{"formula": "Ca3PCl3", "sg": "Cmmm", "xc": "HSE06 hybrid DFT", "computed smallest direct gap [eV]": 2.802}
{"formula": "hexagonal BaBr2", "sg": "P-62m", "case": "+3% uniaxial strain parallel to [1-100]", "xc": "QSGW", "computed smallest direct gap [eV]": 6.564}
{"formula": "ordered Mg0.5Zn0.5BeS2", "sg": "P-42m", "case": "under biaxial strain of +2% in the (001) plane, other dimensions fixed", "xc": "GW (G0W0@HSE06)", "computed smallest direct gap [eV]": 5.018}
{"formula": "GaAl2BN4", "sg": "I-42m", "xc": "r2SCAN meta-GGA", "computed smallest direct gap [eV]": 3.666}
{"formula": "GaAsS4", "sg": "I-4", "xc": "HSE06 hybrid DFT", "computed smallest direct gap [eV]": 3.261}
{"formula": "MgZn2S3", "sg": "P3m1", "case": "at p = 1 GPa", "xc": "HSE06 hybrid DFT", "computed smallest direct gap [eV]": 3.626}
{"formula": "ordered Sc0.5In0.5N", "sg": "P-4m2", "case": "-0.75% uniaxial strain parallel to [001]", "xc": "HSE06 hybrid DFT", "computed smallest direct gap [eV]": 2.944}
{"formula": "Sr2ScO3Cl", "sg": "P4/nmm", "case": "-3% uniaxial strain parallel to [110]", "xc": "r2SCANh", "computed smallest direct gap [eV]": 5.526}